Simulation summary

At the r2SCAN+rVV10 level, the reaction Si-Si + H2 → Si-H + H-Si of one molecule with one Si-Si bond in amorphous hydrogenated silicon carbide (a-SiC:H) containing 42 at.% hydrogen (Si₄₀C₄₄H₆₀ model) (at one 2.28 Å bond picked as typical, with the attacked Si bonded to 2 C and 2 Si, and the leaving Si to 3 C and 1 Si at angles of 103°, 112° and 117° to the bond, at the transition state) (remark: the glass is a bond-switching model; other bonds change too; leaves out any barrier to the bond's final parting) shows an imaginary frequency (rest of the glass fixed) of 911 1/cm, a distance between the attacked and leaving Si atoms of 2.56 Å, an interatomic distance from the attacked Si center to the attacking H of the reacting molecule of 1.66 Å, a distance between the molecule's attacking and transferred hydrogen atoms of 1.31 Å and a d(Si_leaving–H_transferred) of 1.72 Å.

At the r2SCAN+rVV10 level, the reaction Se-Se + HF → Se-F + H-Se of one molecule with one Se-Se bond in GeSe₂ (amorphous) (at one 2.36 Å bond picked as typical, with the attacked Se bonded to 1 Se and 1 Ge, and the leaving Se to 1 Ge and 1 Se at an angle of 98° to the bond, at the transition state) (remark: a learned potential made the glass; the attacked bond doesn't fully break; a higher saddle may lie on the way) shows an imaginary frequency (rest of the glass fixed) of 52 1/cm, a distance between the attacked and leaving Se atoms of 2.50 Å, a distance between the attacked Se and the F of the molecule of 2.01 Å, a distance d(F–H) between the molecule's F and the H being transferred of 4.36 Å and a d(Se_leaving–H_transferred) of 1.50 Å.